Computed values

With r²SCAN+SOC, we obtain for Al replacing Mg (Al_Mg) in Hf₂In₃Mg (Cmmm) (1 in 6) (remark: doubtful: it includes the strain energy of another functional's geometry) a substitution energy E_sub of 0.2 eV.
With TM, we obtain for a (001)-oriented surface of Al₂AuCa (Cmcm) (14.0 Å film) a work function Φ of 4.1 eV.